Computed values

1. monoclinic Mn5VO12 [C2/m]: r2SCAN+U+rVV10 shear modulus 51.9 GPa, Young's modulus 127 GPa, Poisson ratio 0.23, density 4.54 g/cm³, hydrostatic bulk modulus 43.9 GPa, universal anisotropy index 13
2. MgVF4 [Cmmm]: r2SCAN+U shear modulus 41.0 GPa, Young's modulus 109 GPa, Poisson ratio 0.33, density 3.58 g/cm³, hydrostatic bulk modulus 106 GPa, universal anisotropy index 2.8
3. triclinic (C4H10N2)(C6H6O2) [P-1]: r2SCAN+rVV10 shear modulus 7.0 GPa, Young's modulus 18.5 GPa, Poisson ratio 0.31, density 1.38 g/cm³, hydrostatic bulk modulus 13.8 GPa, universal anisotropy index 6.6
4. Sr2CaSnSe4 [P2/m]: r2SCAN+rVV10 shear modulus 30.4 GPa, Young's modulus 75.9 GPa, Poisson ratio 0.25, density 4.72 g/cm³, hydrostatic bulk modulus 50.3 GPa, universal anisotropy index 1.0
5. cubic Si64F [P-43m]: DFT (r2SCAN) shear modulus 59.4 GPa, Young's modulus 148 GPa, Poisson ratio 0.25, density 2.33 g/cm³, hydrostatic bulk modulus 96.8 GPa, universal anisotropy index 0.18
6. CaAlAsO [P63mc]: DFT (r2SCAN) shear modulus 46.1 GPa, Young's modulus 115 GPa, Poisson ratio 0.24, density 3.54 g/cm³, hydrostatic bulk modulus 73.5 GPa, universal anisotropy index 0.06
7. tetragonal YPdIn5 [P4/mmm]: DFT (r2SCAN) shear modulus 28.5 GPa, Young's modulus 75.3 GPa, Poisson ratio 0.32, density 7.82 g/cm³, hydrostatic bulk modulus 70.6 GPa, universal anisotropy index 0.26
8. Ca5(AsO4)3F [P-1]: DFT (r2SCAN) shear modulus 38.0 GPa, Young's modulus 98.6 GPa, Poisson ratio 0.30, density 3.77 g/cm³, hydrostatic bulk modulus 79.6 GPa, universal anisotropy index 0.32 [measured: Ca5(AsO4)3F (svabite, P63/m): density = 3.52 g/cm³ (natural mineral, specific gravity)]
9. Sr3Ag2Si4 [C2/m]: DFT (r2SCAN) shear modulus 36.9 GPa, Young's modulus 91.6 GPa, Poisson ratio 0.24, density 4.47 g/cm³, hydrostatic bulk modulus 57.4 GPa, universal anisotropy index 0.35
10. tetragonal Sc5Mo2 [I4/mmm]: DFT (r2SCAN) shear modulus 45.5 GPa, Young's modulus 114 GPa, Poisson ratio 0.26, density 4.51 g/cm³, hydrostatic bulk modulus 77.2 GPa, universal anisotropy index 0.79
11. rhombohedral Sc3In3HfSe8 [R-3m]: r2SCAN+rVV10 shear modulus 27.4 GPa, Young's modulus 67.2 GPa, Poisson ratio 0.23, density 5.46 g/cm³, hydrostatic bulk modulus 40.7 GPa, universal anisotropy index 0.53
12. Bi6MgO4(PO4)4 [P-1]: DFT (r2SCAN) shear modulus 38.0 GPa, Young's modulus 96.6 GPa, Poisson ratio 0.27, density 6.96 g/cm³, hydrostatic bulk modulus 68.8 GPa, universal anisotropy index 1.2
13. monoclinic Ba5PbS6 [C2/m]: r2SCAN+rVV10 shear modulus 26.3 GPa, Young's modulus 66.9 GPa, Poisson ratio 0.27, density 4.77 g/cm³, hydrostatic bulk modulus 48.4 GPa, universal anisotropy index 1.2
14. triclinic Cd2FeGeO4 [P1]: r2SCAN+U shear modulus 33.2 GPa, Young's modulus 88.3 GPa, Poisson ratio 0.33, density 6.31 g/cm³, hydrostatic bulk modulus 84.2 GPa, universal anisotropy index 0.79
15. hexagonal Sm3CuSnS7 [P63]: DFT (r2SCAN) shear modulus 28.3 GPa, Young's modulus 73.5 GPa, Poisson ratio 0.30, density 5.34 g/cm³, hydrostatic bulk modulus 58.8 GPa, universal anisotropy index 1.1 [measured: density = 5.49 g/cm³ (hexagonal, calculated from X-ray cell)]
16. tetragonal HfRhAu [P4/nmm]: DFT (r2SCAN) shear modulus 46.2 GPa, Young's modulus 127 GPa, Poisson ratio 0.38, density 15.3 g/cm³, hydrostatic bulk modulus 176 GPa, universal anisotropy index 3.4